Computed values

r²SCAN+rVV10//rev-vdW-DF2 run on dissociation step *CH₃OH → *CH₃ + *OH on F/Mo(110) with 10.7 F atoms per nm² already on the surface, slab area 1.12 × 10⁻¹⁴ cm² per cell (remark: the same calculation in rev-vdW-DF2 missed its lab check on clean surfaces' barriers; the layer has a lower arrangement that the search missed; counts from the reactant's rearranged layer; the top may be too high, as its layer is in a higher form than the reactant's) finished: reverse activation barrier from the separately adsorbed products = 2.54 eV, energy of the transition state less that on the clean surface, both relative to the gas = -0.42 eV
r²SCAN+rVV10//rev-vdW-DF2 run on the reaction OH* → H* + O* on Rh(111) precovered with 9.9 O per nm², 1.01 nm² cell (remark: the same calculation in rev-vdW-DF2 missed its lab check on clean surfaces' barriers; the layer rearranges into a higher form than its reference, and a lower one may exist; the search may have missed a lower arrangement of the layer; the products may have a lower form, or attract; the slab's lower magnetic state isn't used) finished: reverse activation barrier from the separately adsorbed products = 0.70 eV
RPBE//rev-vdW-DF2 run on splitting of surface-bound MoO₂Br₂ into adsorbed MoO₂Br and one bromine adatom on the silicon-terminated (112) face of tetragonal MoSi₂ precovered with 12.1 oxygen atoms per square nanometer, slab area 1.24 × 10⁻¹⁴ cm² per cell (remark: the surface itself rearranges; the layer has a lower arrangement that the search missed; the layer rearranges into a higher form than its reference, and a lower one may exist; may include a further rebuilding of the surface) finished: reverse activation barrier from the separately adsorbed products = 2.36 eV
RPBE//rev-vdW-DF2 run on dissociation of adsorbed O₂ into 2 O adatoms on Ru(101̄5) with C₂H₅ preadsorbed at 5.9 nm⁻², slab area 1.35 × 10⁻¹⁴ cm² per cell (remark: the layer rearranges into a lower form than its reference; the layer has a lower arrangement that the search missed; the layer rearranges into a higher form than its reference, and a lower one may exist; the search may have missed a lower arrangement of the layer) finished: reverse activation barrier from the separately adsorbed products = 3.76 eV
RPBE//rev-vdW-DF2 run on SiH₂Cl₂* → SiH₂Cl* + Cl* on Si-terminated C54-TiSi₂(111) (8.8 preadsorbed Si/nm²), slab area 1.36 × 10⁻¹⁴ cm² per cell finished: reverse activation barrier from the separately adsorbed products = 1.37 eV, energy of the transition state relative to the gas-phase reactant = 1.20 eV